Relaxed structures from a DFT study of these cases:
- an O vacancy with added 2 H near the interface of Hf0.5Zr0.5O2/SiO2 on Si(001)
- an O vacancy near the interface of Hf0.5Zr0.5O2/SiO2 on Si(001)

They can include metastable forms and reference structures, such as a clean host or a free molecule. Learned potentials proposed many of the starting structures, and made any amorphous part.

A periodic cell (H6Hf17O129Si122Zr16, charge +1, net moment 1 μB), relaxed in r2SCAN:
290
Lattice="10.8885 0 0 0 10.8885 0 1.0861 -0.355 38.0228" pbc="T T T"
O 2.861 2.771 0.196
Si 4.037 3.902 0.296
O 8.329 8.141 0.253
Si 9.466 9.302 0.284
Si 2.017 7.077 0.4
Si 4.123 9.413 0.404
Si 1.602 1.767 0.453
Si 7.21 6.997 0.528
Si 7.523 1.838 0.593
Si 9.209 3.618 0.611
Si 2.862 0.087 1.619
Si 0.267 8.196 1.564
Si 8.512 0.067 1.741
Si 5.697 2.841 1.673
Si 8.345 5.42 1.818
Si 3.056 5.508 1.754
Si 5.653 8.246 1.759
Si 0.12 2.816 1.885
Si 4.303 1.422 2.973
Si 9.818 6.837 3.003
Si 1.564 9.578 3.003
Si 1.59 4.204 3.084
Si 4.374 6.854 3.141
Si 7.063 9.618 3.052
Si 9.813 1.341 3.213
Si 6.957 4.152 3.174
Si 5.668 0.084 4.388
Si 2.968 2.784 4.383
Si 2.949 8.245 4.398
Si 8.442 8.215 4.376
Si 0.301 -0.001 4.503
Si 8.383 2.758 4.457
Si 0.25 5.543 4.454
Si 5.685 5.523 4.548
Si 1.651 1.423 5.79
Si 7.019 1.413 5.785
Si 4.293 4.131 5.799
Si 9.774 4.144 5.776
Si 1.61 6.898 5.782
Si 7.102 6.89 5.807
Si 9.78 9.546 5.791
Si 4.33 9.6 5.759
Si 8.413 0.051 7.11
Si 0.263 2.785 7.132
Si 5.683 2.788 7.142
Si 2.957 5.528 7.133
Si 5.713 8.254 7.136
Si 3.005 0.077 7.162
Si 8.442 5.507 7.168
Si 0.256 8.216 7.166
Si 4.364 1.44 8.522
Si 9.771 1.414 8.463
Si 7.051 4.138 8.491
Si 1.61 4.175 8.483
Si 4.348 6.869 8.474
Si 9.8 6.864 8.53
Si 1.631 9.585 8.489
Si 7.085 9.605 8.496
Si 11.121 0.04 9.817
Si 8.411 2.765 9.843
Si 3.006 2.855 9.832
Si 5.705 5.515 9.847
Si 3.015 8.241 9.85
Si 5.759 0.092 9.862
Si 11.155 5.503 9.886
Si 8.434 8.24 9.869
Si 1.614 1.449 11.056
Si 9.741 4.142 11.187
Si 1.651 6.882 11.202
Si 7.057 6.876 11.196
Si 4.431 9.592 11.177
Si 9.786 9.594 11.246
Si 7.097 1.423 11.274
Si 4.371 4.184 11.251
Si 3.04 0.158 12.365
Si 11.12 2.721 12.44
Si 5.75 2.824 12.622
Si 8.391 5.518 12.567
Si 3.032 5.595 12.603
Si 5.778 8.249 12.615
Si 11.183 8.229 12.572
Si 8.423 0.023 12.67
Si 1.599 4.112 13.697
Si 1.756 9.673 13.704
Si 4.372 1.395 13.862
Si 9.838 1.39 13.929
Si 9.805 6.849 13.906
Si 7.052 4.204 14.025
Si 4.344 7.003 14.022
Si 7.137 9.536 14.122
Si 2.725 2.586 15.021
Si 0.647 0.255 15.123
Si 10.979 5.205 15.071
Si 3.473 8.938 15.127
Si 8.727 3.01 15.199
Si 5.268 10.531 15.155
Si 5.897 5.854 15.347
O 1.655 1.466 15.535
Si 8.345 7.876 15.459
O 9.868 4.115 15.655
O 7.13 6.837 15.778
H 0.859 5.846 16.153
O 3.185 3.375 16.358
O 8.074 2.258 16.493
O 11.328 10.31 16.513
H 5.49 0.053 16.569
O 5.102 5.536 16.728
O 2.854 9.011 16.651
O 9.081 8.095 16.916
Si 1.486 9.429 17.419
O 0.741 8.025 17.681
Si 2.641 3.406 17.889
O 6.557 3.805 17.921
O 1.128 4.026 17.935
Si 7.83 2.815 18.01
Si 10.135 7.514 18.018
O 10.119 5.898 18.052
Si 5.314 4.807 18.159
O 2.567 1.895 18.422
O 9.276 3.451 18.387
O 3.866 4.203 18.628
Si 10.569 4.425 18.603
O 1.863 10.267 18.742
O 7.332 1.671 19.011
O 5.811 5.824 19.314
Si 2.044 0.811 19.489
O 9.86 8.086 19.523
O 6.685 10.122 19.827
O 0.605 1.296 20.065
Si 7.489 0.599 20.21
O 10.813 4.421 20.179
O 9.095 0.355 20.295
O 3.087 0.75 20.705
O 1.447 7.973 20.735
Si 6.422 5.593 20.801
O 7.816 4.79 20.862
Si 10.724 7.75 20.86
O 4.074 8.274 21.014
Si 10.286 1.065 21.095
H 10.567 6.327 21.078
Hf 5.864 9.097 21.266
O 2.934 5.91 21.436
O 6.634 7.112 21.411
Si 2.775 7.522 21.588
O 6.96 1.074 21.659
Zr 9.643 4.537 21.743
O 5.307 4.778 21.677
O 9.881 2.439 21.924
O 3.032 3.353 22.231
Si 3.791 4.775 22.208
O 10.24 8.509 22.174
O 10.677 0.175 22.397
Hf 3.196 1.211 22.6
O 4.875 10.425 22.578
O 7.188 9.306 22.798
O 9.002 6.157 22.957
O 11.088 4.705 23.218
O 2.545 7.904 23.169
O 2.336 10.326 23.183
O 1.473 1.95 23.448
Zr 7.388 7.3 23.448
Zr 11.492 9.359 23.473
Hf 6.56 0.524 23.563
O 4.9 1.84 23.707
O 3.634 5.077 23.842
Hf 10.35 1.599 23.947
O 8.304 1.828 24.04
O 6.765 5.235 24.137
O 5.306 7.527 24.057
Zr 4.019 9.277 24.129
Hf 1.793 3.868 24.176
H 9.05 4.263 24.627
Zr 10.125 6.011 24.751
O 11.277 7.808 24.826
O 10.667 -0.195 24.906
O 5.897 10.02 25.041
Zr 7.363 3.443 25.128
O 8.489 7.567 25.077
O 3.47 0.211 25.244
Hf 5.08 5.823 25.179
O 11.028 2.935 25.327
O 1.164 5.424 25.477
O 6.527 1.487 25.632
Zr 4.436 2.019 25.771
O 2.665 2.983 25.852
O 5.418 3.879 25.897
O 3.276 8.614 25.93
Hf 1.829 7.162 26.245
O 3.575 6.041 26.581
O 6.532 6.274 26.637
O 9.65 6.026 26.736
O 8.506 9.75 26.697
Zr 6.65 10.604 26.861
O 7.817 3.652 27.049
Zr 2.88 10.33 27.049
Hf 10.386 10.429 26.97
O 1.41 0.734 27.116
Hf 8.172 7.574 27.06
O 1.07 9.057 27.092
O 9.868 1.461 27.189
Hf 0.858 2.678 27.208
O 4.638 0.738 27.47
O 6.378 8.759 27.749
Zr 6.463 4.893 28.153
O 1.603 6.677 28.209
O 7.195 1.085 28.323
O 10.325 3.877 28.284
O 9.818 7.902 28.284
O 2.219 3.635 28.4
Hf 8.797 2.471 28.538
O 4.842 3.626 28.594
Zr 3.278 5.377 28.59
O 7.992 6.081 28.802
Hf 9.947 5.816 28.891
O 5.079 6.357 29.044
O 2.731 9.523 29.033
O 10.496 10.315 29.053
Zr 11.588 8.489 29.182
Zr 5.526 1.797 29.346
O 11.665 1.857 29.575
O 7.233 3.417 29.584
Hf 5.659 8.296 29.579
O 5.31 10.429 29.858
O 3.62 1.427 30.003
Hf 2.265 2.903 30.339
O 10.978 6.905 30.334
O 9.136 1.816 30.444
O 2.736 5.049 30.471
O 7.291 8.167 30.539
Hf 3.485 10.302 30.68
Zr 10.787 0.471 30.785
O 9.519 4.598 30.87
O 4.321 8.432 31.093
O 11.737 9.345 31.081
O 5.783 2.428 31.392
Zr 7.859 3.202 31.579
O 1.908 0.828 31.778
O 1.002 3.622 31.854
Si 10.527 4.455 32.112
Si 7.638 8.392 32.1
O 3.467 3.353 32.172
O 7.012 4.933 32.214
Hf 11.094 7.815 32.305
O 2.331 7.176 32.426
O 9.101 7.848 32.383
O 9.809 0.107 32.52
O 7.392 9.944 32.462
Zr 2.458 5.143 32.615
Si 4.774 2.563 32.659
O 11.154 5.77 32.796
O 7.712 1.691 32.856
O 6.435 7.586 32.938
O 3.155 9.814 32.877
Si 8.318 0.225 33.118
O 4.201 1.106 33.1
O 4.671 5.924 33.123
Hf 3.996 7.929 33.124
Si 2.696 0.451 33.167
O 9.688 3.559 33.221
Si 6.32 5.929 33.248
O 5.389 3.311 33.976
O 11.173 8.697 34.084
O 1.874 0.763 34.489
O 2.36 5.188 34.586
O 8.151 0.026 34.739
O 7.145 5.817 34.658
Si 9.924 3.42 34.872
O 3.343 7.614 34.989
O 11.452 2.874 35.219
O 8.741 2.488 35.426
O 9.588 4.896 35.432
O 9.217 7.463 35.393
O 3.431 2.567 35.479
Si 5.059 2.817 35.503
Si 10.716 8.133 35.505
Si 1.908 1.963 35.581
Si 8.447 6.053 35.605
Si 2.377 6.449 35.596
Si 7.739 1.237 35.719
O 6.132 1.589 35.704
O 11.763 6.971 35.929
O 5.405 3.86 36.719
O 10.781 9.257 36.715
O 1.841 1.292 37.062
O 2.842 5.888 37.058
O 7.841 6.011 37.12
O 8.101 0.786 37.225
H 5.851 9.617 37.209
H 10.803 3.707 37.323
O 4.128 7.912 37.98

A periodic cell (H6Hf17O129Si122Zr16), relaxed in r2SCAN:
290
Lattice="10.8885 0 0 0 10.8885 0 1.0861 -0.355 38.0228" pbc="T T T"
O 2.86 2.764 0.151
O 8.317 8.142 0.207
Si 4.043 3.886 0.279
Si 9.469 9.29 0.265
Si 1.605 1.756 0.418
Si 2.017 7.072 0.384
Si 4.111 9.417 0.421
Si 7.21 6.987 0.491
Si 7.521 1.823 0.574
Si 9.193 3.604 0.603
Si 0.25 8.173 1.545
Si 2.838 0.083 1.621
Si 8.496 0.047 1.72
Si 5.683 2.813 1.652
Si 3.044 5.491 1.728
Si 5.642 8.219 1.74
Si 8.321 5.411 1.8
Si 0.112 2.791 1.853
Si 4.279 1.415 2.981
Si 9.79 6.827 3.002
Si 1.535 9.563 3.002
Si 7.038 9.603 3.046
Si 1.567 4.191 3.074
Si 4.351 6.838 3.136
Si 9.791 1.329 3.2
Si 6.933 4.137 3.161
Si 5.636 0.062 4.387
Si 8.354 2.742 4.447
Si 2.934 2.775 4.384
Si 0.221 5.525 4.446
Si 2.917 8.226 4.392
Si 8.408 8.201 4.373
Si 0.263 -0.017 4.5
Si 5.654 5.502 4.542
Si 1.609 1.411 5.797
Si 6.982 1.402 5.79
Si 4.255 4.121 5.812
Si 9.735 4.132 5.783
Si 1.57 6.886 5.79
Si 7.062 6.876 5.814
Si 9.736 9.536 5.802
Si 4.287 9.584 5.77
Si 8.364 0.039 7.122
Si 0.215 2.77 7.141
Si 2.912 5.516 7.144
Si 5.663 8.233 7.146
Si 2.953 0.06 7.171
Si 5.636 2.768 7.152
Si 8.396 5.492 7.175
Si 0.207 8.202 7.175
Si 4.309 1.422 8.545
Si 9.714 1.406 8.487
Si 6.997 4.127 8.509
Si 1.563 4.159 8.502
Si 4.29 6.859 8.505
Si 1.566 9.578 8.514
Si 7.023 9.596 8.513
Si 9.746 6.853 8.553
Si 11.058 0.037 9.849
Si 5.689 0.067 9.891
Si 2.947 2.832 9.86
Si 8.345 2.752 9.865
Si 5.64 5.49 9.87
Si 11.104 5.486 9.9
Si 2.945 8.233 9.875
Si 8.366 8.232 9.885
Si 1.55 1.441 11.115
Si 9.689 4.122 11.209
Si 1.588 6.866 11.238
Si 6.98 6.87 11.218
Si 4.338 9.591 11.23
Si 7.015 1.415 11.306
Si 4.309 4.155 11.295
Si 9.701 9.597 11.278
Si 2.966 0.161 12.446
Si 11.051 2.714 12.494
Si 8.336 5.514 12.554
Si 2.965 5.562 12.641
Si 5.662 8.211 12.643
Si 11.104 8.227 12.58
Si 8.323 0.026 12.71
Si 5.665 2.784 12.688
Si 1.52 4.115 13.773
Si 1.66 9.655 13.755
Si 9.707 6.869 13.911
Si 4.26 1.404 14.005
Si 9.75 1.386 13.991
Si 7.018 4.199 14.022
Si 4.269 6.941 14.102
Si 6.97 9.541 14.13
Si 10.913 5.277 15.106
Si 0.543 0.225 15.175
Si 2.586 2.601 15.168
Si 8.702 3.075 15.23
Si 3.286 8.814 15.213
Si 5.085 10.454 15.255
Si 5.876 5.789 15.388
Si 8.206 7.92 15.398
O 1.544 1.432 15.621
O 9.833 4.171 15.723
O 7.055 6.837 15.839
H 0.783 5.93 16.197
O 8.065 2.412 16.581
O 2.89 3.365 16.572
O 11.222 10.303 16.587
H 5.383 -0.051 16.667
O 2.503 8.667 16.676
O 5.211 5.288 16.796
O 8.973 8.302 16.803
Si 1.342 9.43 17.529
O 9.878 6.132 18.024
Si 7.842 2.815 18.123
Si 2.418 3.505 18.116
Si 9.756 7.743 18.111
O 0.957 4.252 18.227
O 11.255 8.347 18.241
O 6.368 3.47 18.29
Si 5.255 4.655 18.277
O 9.125 3.699 18.599
O 2.095 10.342 18.629
O 3.74 4.255 18.741
O 2.267 2.069 18.817
Si 10.374 4.763 18.759
O 7.734 1.436 18.961
O 5.851 5.694 19.383
O 8.911 8.216 19.433
Si 1.979 0.715 19.644
O 6.376 10.136 19.875
O 11.308 0.72 20.137
Si 7.33 0.506 20.191
O 10.533 5.1 20.325
O 8.89 10.691 20.546
O 2.943 0.605 20.915
Si 6.186 5.426 20.946
Si 8.998 8.964 20.861
Si 10.119 0.902 21.176
O 3.791 8.251 21.18
O 9.639 2.421 21.284
Hf 5.641 8.908 21.275
O 7.735 5.156 21.373
H 0.951 7.296 21.438
O 5.265 4.19 21.496
O 6.997 1.235 21.557
O 3.187 5.688 21.595
O 10.39 8.826 21.575
O 5.939 6.841 21.709
O 7.735 8.608 21.821
Zr 9.602 4.349 21.88
O 2.809 3.099 22.249
Si 3.835 4.342 22.242
Si 3.095 7.196 22.191
O 1.471 7.501 22.225
H 9.573 6.538 22.615
O 5.182 10.293 22.612
O 10.346 0.318 22.652
Hf 3.08 0.955 22.873
O 11.186 4.596 23.087
Zr 7.592 6.668 23.244
O 2.297 9.978 23.205
Zr 11.388 9.294 23.317
Hf 6.576 0.932 23.51
O 4.848 1.954 23.569
O 1.371 1.731 23.703
O 3.594 7.295 23.741
O 6.41 5.097 23.847
O 3.781 4.618 23.88
O 8.785 4.799 23.928
O 8.439 2.046 23.959
Hf 1.792 3.755 24.177
O 6.025 7.673 24.299
Hf 10.339 1.459 24.488
Zr 4.699 9.275 24.502
Zr 10.369 5.975 24.666
O 11.425 7.808 24.711
O 6.583 10.233 24.736
O 8.697 7.387 24.789
O 3.679 0.318 25.037
Hf 4.994 5.981 25.004
O 10.714 10.45 24.965
Zr 7.419 3.666 25.076
O 1.397 5.476 25.29
O 11.005 3.147 25.407
O 6.543 1.745 25.484
Zr 4.495 2.215 25.728
O 2.648 2.99 25.907
O 3.403 8.621 25.944
O 5.505 4.049 25.971
Hf 1.965 7.223 26.172
O 6.72 6.196 26.383
O 9.87 5.999 26.614
O 3.68 6.062 26.553
O 8.567 9.656 26.565
Hf 8.298 7.557 26.813
Zr 6.625 10.565 26.76
O 9.882 1.373 26.869
O 1.477 0.717 26.96
O 7.99 3.702 26.953
O 1.214 9.041 27.049
Hf 10.424 10.247 26.987
Zr 3.075 10.356 26.956
Hf 1 2.641 27.263
O 4.731 0.981 27.374
O 6.568 8.67 27.631
Zr 6.537 4.922 27.977
O 9.968 7.963 28.078
O 7.287 1.07 28.205
O 10.397 3.836 28.242
O 1.718 6.684 28.156
Hf 8.868 2.4 28.38
O 2.32 3.677 28.393
O 4.925 3.704 28.561
Zr 3.396 5.414 28.564
O 8.108 6.12 28.601
Hf 10.044 5.815 28.759
O 5.219 6.391 28.922
O 2.801 9.593 28.967
O 10.573 10.334 29.03
Zr 11.71 8.481 29.125
Zr 5.627 1.852 29.208
O 0.931 1.839 29.444
O 7.346 3.403 29.43
Hf 5.827 8.304 29.464
O 5.42 10.409 29.64
O 3.764 1.446 29.966
O 11.009 6.927 30.237
O 9.262 1.827 30.307
Hf 2.389 2.909 30.303
O 2.876 5.07 30.446
O 7.428 8.163 30.477
Hf 3.638 10.31 30.582
Zr 10.897 0.494 30.729
O 9.593 4.62 30.799
O 4.47 8.452 31
O 0.926 9.347 31.029
O 5.87 2.497 31.301
Zr 7.948 3.227 31.446
O 2.008 0.857 31.695
O 1.078 3.632 31.756
Si 10.606 4.468 32.034
Si 7.731 8.399 32.042
O 3.54 3.352 32.145
O 7.101 4.942 32.134
O 2.422 7.195 32.345
Hf 11.173 7.833 32.256
O 9.893 0.127 32.441
O 9.188 7.854 32.354
O 7.478 9.956 32.387
Si 4.881 2.587 32.591
Zr 2.543 5.156 32.566
O 7.806 1.712 32.723
O 11.251 5.781 32.712
O 3.259 9.83 32.778
O 6.523 7.592 32.871
Si 8.397 0.25 33.033
O 4.321 1.111 33.005
O 4.758 5.932 33.046
Hf 4.091 7.94 33.04
Si 2.808 0.469 33.08
O 9.782 3.576 33.152
Si 6.409 5.931 33.177
O 5.469 3.326 33.928
O 11.234 8.711 34.036
O 1.976 0.771 34.4
O 2.447 5.213 34.532
O 7.226 5.815 34.588
O 8.218 0.063 34.653
Si 10.001 3.43 34.806
O 3.437 7.627 34.909
O 11.526 2.871 35.152
O 8.807 2.503 35.345
O 9.287 7.462 35.344
O 3.499 2.566 35.415
O 9.666 4.904 35.373
Si 1.979 1.955 35.519
Si 5.124 2.826 35.457
Si 2.465 6.475 35.545
Si 10.778 8.145 35.465
O 6.202 1.599 35.637
Si 8.516 6.052 35.558
Si 7.809 1.256 35.66
O 11.848 6.997 35.86
O 5.444 3.844 36.698
O 10.816 9.246 36.693
O 1.888 1.278 36.993
O 2.904 5.909 37.008
O 7.889 6.001 37.061
O 8.164 0.801 37.162
H 5.844 9.635 37.234
H 10.771 3.671 37.299
O 4.108 7.932 37.973

A periodic cell (H6Hf17O129Si122Zr16), relaxed in r2SCAN:
290
Lattice="10.8885 0 0 0 10.8885 0 1.0861 -0.355 38.0228" pbc="T T T"
O 2.864 2.765 0.17
O 8.329 8.137 0.229
Si 4.037 3.899 0.308
Si 9.465 9.301 0.296
Si 2.015 7.08 0.417
Si 4.119 9.411 0.414
Si 1.606 1.765 0.462
Si 7.21 6.999 0.538
Si 7.522 1.837 0.609
Si 9.205 3.615 0.622
Si 2.859 0.085 1.62
Si 0.263 8.196 1.564
Si 8.512 0.064 1.742
Si 5.694 2.84 1.673
Si 8.341 5.422 1.818
Si 3.056 5.506 1.752
Si 5.652 8.244 1.761
Si 0.124 2.815 1.883
Si 4.301 1.421 2.98
Si 9.816 6.837 3.011
Si 1.563 9.576 3.01
Si 1.589 4.204 3.092
Si 4.375 6.851 3.148
Si 7.061 9.618 3.061
Si 9.815 1.339 3.215
Si 6.957 4.151 3.178
Si 5.666 0.082 4.388
Si 2.966 2.784 4.381
Si 2.949 8.242 4.395
Si 8.44 8.215 4.375
Si 0.301 -0.001 4.503
Si 8.383 2.755 4.452
Si 0.251 5.544 4.453
Si 5.686 5.522 4.548
Si 1.652 1.423 5.793
Si 7.019 1.413 5.787
Si 4.292 4.131 5.802
Si 9.773 4.142 5.778
Si 1.61 6.899 5.786
Si 7.103 6.89 5.812
Si 9.779 9.547 5.795
Si 4.328 9.598 5.763
Si 8.412 0.052 7.105
Si 0.263 2.785 7.127
Si 5.683 2.787 7.137
Si 2.957 5.529 7.128
Si 5.712 8.254 7.133
Si 3.005 0.076 7.158
Si 8.443 5.506 7.164
Si 0.256 8.217 7.162
Si 4.365 1.44 8.522
Si 9.771 1.414 8.463
Si 7.051 4.138 8.491
Si 1.61 4.176 8.482
Si 4.347 6.869 8.475
Si 9.802 6.863 8.531
Si 1.63 9.586 8.49
Si 7.085 9.606 8.496
Si 11.122 0.041 9.81
Si 8.411 2.765 9.835
Si 3.007 2.855 9.825
Si 5.705 5.514 9.84
Si 3.015 8.24 9.844
Si 5.76 0.092 9.855
Si 11.155 5.502 9.881
Si 8.435 8.24 9.862
Si 1.613 1.452 11.055
Si 9.74 4.14 11.186
Si 4.371 4.184 11.248
Si 1.651 6.882 11.202
Si 7.057 6.877 11.193
Si 4.429 9.596 11.176
Si 9.787 9.594 11.244
Si 7.098 1.424 11.271
Si 3.04 0.159 12.353
Si 11.119 2.722 12.431
Si 5.75 2.824 12.613
Si 8.391 5.519 12.553
Si 3.033 5.593 12.597
Si 5.777 8.249 12.603
Si 11.185 8.231 12.565
Si 8.424 0.025 12.662
Si 1.6 4.108 13.696
Si 1.757 9.678 13.703
Si 4.371 1.395 13.856
Si 9.838 1.391 13.93
Si 9.804 6.849 13.899
Si 7.054 4.204 14.02
Si 4.349 7.001 14.019
Si 7.138 9.535 14.115
Si 2.727 2.581 15.011
Si 0.648 0.258 15.113
Si 10.975 5.204 15.058
Si 3.475 8.935 15.112
Si 5.265 10.526 15.142
Si 8.728 3.015 15.186
Si 5.903 5.855 15.331
Si 8.343 7.877 15.444
O 1.658 1.466 15.547
O 9.867 4.118 15.665
O 7.132 6.837 15.786
H 0.851 5.845 16.145
O 3.19 3.37 16.356
O 8.076 2.266 16.492
O 11.328 10.314 16.513
H 5.481 0.049 16.558
O 2.858 9.008 16.646
O 5.112 5.531 16.723
O 9.082 8.097 16.91
Si 1.491 9.433 17.405
O 0.745 8.031 17.691
Si 2.645 3.409 17.879
O 6.557 3.8 17.946
O 1.131 4.026 17.94
Si 7.835 2.815 18.004
Si 10.136 7.522 18.008
O 10.121 5.905 18.067
Si 5.314 4.809 18.151
O 2.573 1.904 18.434
O 9.276 3.453 18.401
O 3.865 4.209 18.627
Si 10.572 4.428 18.596
O 1.87 10.267 18.737
O 7.345 1.666 19.011
O 5.808 5.827 19.314
Si 2.046 0.809 19.482
O 9.858 8.095 19.521
O 6.683 10.121 19.832
O 0.607 1.291 20.067
Si 7.492 0.597 20.208
O 10.816 4.421 20.179
O 9.096 0.342 20.307
O 3.084 0.745 20.708
Si 6.419 5.592 20.796
O 1.443 7.984 20.754
O 7.813 4.789 20.87
Si 10.716 7.756 20.856
O 4.072 8.271 21.031
Si 10.289 1.06 21.094
H 10.563 6.33 21.072
Hf 5.865 9.093 21.267
O 2.923 5.908 21.444
O 6.635 7.111 21.412
Si 2.77 7.521 21.598
O 6.961 1.071 21.661
Zr 9.646 4.533 21.733
O 5.303 4.783 21.679
O 9.883 2.434 21.925
O 3.031 3.351 22.235
Si 3.788 4.775 22.209
O 10.231 8.507 22.177
O 10.681 0.172 22.4
Hf 3.196 1.207 22.598
O 4.876 10.425 22.581
O 7.187 9.303 22.801
O 9.004 6.152 22.961
O 11.085 4.697 23.222
O 2.543 7.899 23.182
O 2.337 10.321 23.184
Zr 7.391 7.295 23.447
O 1.475 1.946 23.451
Zr 11.49 9.355 23.471
Hf 6.561 0.523 23.562
O 4.902 1.838 23.708
O 3.634 5.075 23.844
Hf 10.352 1.597 23.947
O 8.306 1.829 24.042
O 6.765 5.232 24.138
O 5.308 7.526 24.06
Zr 4.02 9.275 24.13
Hf 1.792 3.865 24.178
H 9.052 4.264 24.645
Zr 10.125 6.008 24.753
O 11.274 7.807 24.829
O 10.666 -0.198 24.906
O 5.898 10.02 25.044
Zr 7.363 3.442 25.131
O 8.487 7.566 25.079
O 3.469 0.209 25.245
Hf 5.08 5.821 25.18
O 11.03 2.931 25.331
O 1.165 5.423 25.477
O 6.529 1.486 25.634
Zr 4.436 2.015 25.771
O 2.667 2.981 25.853
O 5.418 3.877 25.898
O 3.279 8.613 25.934
Hf 1.83 7.163 26.245
O 3.576 6.04 26.58
O 6.533 6.273 26.638
O 9.651 6.027 26.739
O 8.507 9.75 26.698
Zr 6.649 10.604 26.864
Hf 10.388 10.428 26.972
O 1.411 0.732 27.115
O 7.817 3.653 27.051
Hf 8.173 7.573 27.062
O 1.072 9.056 27.094
Zr 2.881 10.329 27.052
O 9.868 1.459 27.193
Hf 0.859 2.675 27.214
O 4.639 0.736 27.469
O 6.377 8.76 27.75
Zr 6.464 4.893 28.156
O 1.607 6.679 28.208
O 7.196 1.087 28.325
O 10.325 3.879 28.284
O 9.818 7.904 28.286
O 2.221 3.636 28.399
Hf 8.798 2.471 28.542
O 4.844 3.628 28.595
Zr 3.279 5.377 28.594
O 7.992 6.083 28.804
Hf 9.947 5.817 28.898
O 5.081 6.359 29.044
O 2.732 9.527 29.037
O 10.497 10.316 29.054
Zr 11.589 8.489 29.187
Zr 5.529 1.799 29.353
O 11.667 1.858 29.569
O 7.236 3.419 29.586
Hf 5.658 8.298 29.582
O 5.314 10.435 29.861
O 3.62 1.43 30
Hf 2.265 2.906 30.342
O 10.981 6.905 30.333
O 9.141 1.819 30.443
O 2.738 5.049 30.47
O 7.291 8.169 30.539
Hf 3.488 10.306 30.685
Zr 10.789 0.473 30.788
O 9.521 4.603 30.867
O 4.321 8.436 31.092
O 11.735 9.346 31.083
O 5.781 2.436 31.392
Zr 7.86 3.207 31.586
O 1.907 0.83 31.774
O 1.001 3.623 31.851
Si 10.526 4.457 32.112
Si 7.639 8.391 32.101
O 3.466 3.354 32.172
O 7.009 4.937 32.211
Hf 11.097 7.817 32.318
O 2.332 7.177 32.424
O 9.103 7.845 32.375
O 9.808 0.109 32.517
O 7.395 9.943 32.462
Zr 2.459 5.143 32.627
Si 4.773 2.565 32.664
O 7.71 1.687 32.845
O 11.156 5.771 32.795
O 6.435 7.586 32.937
O 3.15 9.815 32.873
Si 8.318 0.225 33.123
O 4.201 1.101 33.084
O 4.671 5.926 33.122
Hf 3.995 7.93 33.132
Si 2.694 0.453 33.168
O 9.683 3.562 33.216
Si 6.321 5.929 33.253
O 5.39 3.31 33.978
O 11.166 8.703 34.086
O 1.871 0.765 34.485
O 2.364 5.195 34.588
O 8.15 0.03 34.739
O 7.145 5.817 34.657
Si 9.922 3.421 34.875
O 3.339 7.616 34.985
O 11.452 2.875 35.206
O 8.735 2.489 35.411
O 9.586 4.9 35.423
O 9.214 7.465 35.381
O 3.429 2.568 35.461
Si 5.058 2.818 35.513
Si 10.709 8.139 35.515
Si 1.907 1.963 35.587
Si 8.445 6.057 35.615
Si 2.375 6.452 35.61
Si 7.738 1.238 35.729
O 6.131 1.586 35.695
O 11.757 6.971 35.913
O 5.407 3.861 36.719
O 10.782 9.26 36.718
O 1.843 1.29 37.059
O 2.838 5.894 37.063
O 7.84 6.012 37.121
O 8.106 0.791 37.226
H 5.848 9.613 37.218
H 10.784 3.69 37.322
O 4.126 7.911 37.972
